Computed values

## K₂Th₂O₅ (No. 52)
r²SCAN results
magnetization M: 0.00 Bohr magnetons per atom